Simulation summary

* Mg7Mn5O16V4 [#115]: r2SCAN+U magnetic moment 0.41 μB per atom